O-vacancy defect near the interface of an amorphous Al$_2$O$_3$ film on amorphous SiO$_2$ (d = 0.1 Å from interface 2 into a-SiO$_2$, first shell 1 Al / 1 Si) was studied in DFT-HSE06 (remark: one site in one model; shallow levels aren't counted; a nearby site is lower; a lower state of another sort isn't counted; includes a wider rearrangement of the stack), where its stable charge state q at E$_F$ = E$_V$ (amorphous Al$_2$O$_3$) equals 2 e and its equilibrium charge state at E$_F$ = E$_C$ in a-Al$_2$O$_3$ equals 0.00 e. Within DFT-HSE06, Na$_\text{Ga}$ in alpha-gallium(III) nitride (total magnetization (μB): 2 for q = 0, 1 for q = -1) (remark: the carrier changes its orbital on the way; such barriers missed their lab check, and real ones can be far lower) is found to have a Marcus barrier height for electron trapping at the defect with charge 0 of 1.68 eV and a nonradiative hole capture barrier in the Marcus approximation, charge state -1 before capture of 0.06 eV.